Simulation summary

One Kr atom in amorphous SiO2 of ordinary density, built by bond switching was studied in transition-state theory on PBE0-D3(BJ) on r2SCAN+rVV10 geometries (remark: the same calculation in r2SCAN+rVV10 missed its lab check on average over such films; the glass is a bond-switching model; uncertain by an order of magnitude or more; this model of silica is too open, and so too permeable), where its log10 of the permeability in mol/(m s Pa) (dilute gas, 25 °C, median over 5 cells) equals -41.0, its log10 of the permeability in mol/(m s Pa) (dilute gas, 200 °C, median over 5 cells) equals -31.2, its log10 of the permeability in mol/(m s Pa) (dilute gas, 400 °C, median over 5 cells) equals -26.2 and its log10 of the permeability in mol/(m s Pa) (dilute gas, 900 °C, median over 5 cells) equals -21.2.